Dy2AuAl6Si4 [R-3m]; DFT (PBEsol) (remark: not the ground state); net magnetic moment: 0.70 μB/atom
Tl2MnSnCl6 (thallium manganese tin chloride) [R-3]; DFT (PBEsol) (remark: not the ground state); lattice constant a: 7.416 Å; lattice constant c: 17.30 Å; density: 4.806 g/cm³; mean distance to the nearest neighbour: 2.654 Å; shortest distance between two atoms: 2.482 Å
Ca2Rh3P (calcium rhodium phosphide) [R-3m], neutral Ca vacancy defect, 24-atom host supercell, chemical potentials taken from the elemental phases; SevenNet-0 (machine-learned potential); formation energy: 1.76 eV
orthorhombic LaTaO4, Cu-on-Ta substitution, 1 in every 4 substituted; PET-OMat-S (machine-learned potential); substitution energy: 11.57 eV
BaMgB2O5 [C2]; PBEsol+D3(BJ); calculated widest gap near the Fermi level: 4.376 eV; calculated gap between filled and empty levels: 4.376 eV
Th-Ir-Al compound ThIrAl [P31m], Fe-on-Ir substitution (next to 3 Al and 6 Th), 1 in every 9 substituted; DFT (r2SCAN); lattice constant a: 7.147 Å; lattice constant c: 4.157 Å; mean distance from the doped site to its 9 nearest neighbours: 2.896 Å; change in volume per atom: -1.049 %
LaRhAsF [P4/nmm], (101) slab, 7.3 Å thick layer; DFT (PBEsol); density of states within about 0.2 eV of the Fermi level: 0.353 states/eV per atom
HfTa4Sb4 [I4/m]; DFT (LDA) (remark: doubtful: it includes the strain energy of another functional's geometry); energy of mixing from Hf5Sb4 and Ta5Sb4 in the I4/m structure: 43.38 meV/atom
Rh4Ni [I4/mmm], neutral C interstitial, 25-atom cell; AM05; density of states within about 0.4 eV of the Fermi level: 1.410 states/eV per atom
Sc6PtBi2 [P31m], neutral Pt interstitial, 27-atom cell; DFT (r2SCAN); largest shift of a host atom: 0.509 Å
CaPd2SiP [I4mm], (100) slab, 8.2 Å thick layer; DFT (r2SCAN); density of states within about 0.2 eV of the Fermi level: 0.511 states/eV per atom
sigma-Ni2P2O7 [P21/c], (010) surface, 14.7 Å film; HISS (remark: not the ground state; doubtful: it includes the strain energy of another functional's geometry); surface energy: 0.65 J/m2